{"formula": "HfSn4SSe9", "case": "sheet", "xc": "optB86b-vdW", "remark": "doubtful", "CBM depth below vacuum [eV]": 5.70}
{"formula": "K2CdCl4(100) slab", "sg": "C2/m", "case": "11.5 Å thick", "xc": "DFT (PBEsol)", "theoretical lowest direct bandgap [eV]": 3.919}
{"formula": "NiAsS", "sg": "Pca21", "case": "(010) surface, 5.6 Å film", "xc": "DFT (PBEsol)", "WF [eV]": 4.81}
{"formula": "Mg3Ga", "case": "(111) slab, approx. thickness 12 Å, Sn instead of the outermost Ga", "xc": "DFT (PBEsol)", "WF [eV]": 3.74}
{"formula": "Mo9PtNiCu", "sg": "P4mm", "case": "W_{Mo} (next to 8 Mo and 4 Ni), sublattice concentration 1/36", "xc": "DFT (PBEsol)", "substitution energy [eV]": 0.09}
{"formula": "Hf2GaC", "sg": "R3m", "case": "V_{Hf}^0 (site 2 of 2), 28-atom supercell, elemental reference states", "xc": "DFT-LDA", "remark": "doubtful: it includes the strain energy of another functional's geometry", "E_f [eV]": 5.48}
{"formula": "La2Pd4Zn3In", "sg": "P-4m2", "case": "V_{Pd}^0 (site 2 of 3), cell size N_atoms = 30", "xc": "r2SCAN+SOC", "density of electronic states g(E) within roughly 0.4 eV on either side of the Fermi level [states/eV per atom]": 0.571}
{"formula": "SrBi2O4", "sg": "C2/m", "case": "Se_{Bi} (site 2 of 2), sublattice concentration 1/8", "xc": "r2SCAN+rVV10", "remark": "doubtful: a missing or small moment may come from starting with too little spin, or none", "theoretical largest energy gap near the Fermi level [eV]": 2.512, "theoretical gap between the highest occupied and lowest unoccupied levels [eV]": 0.000}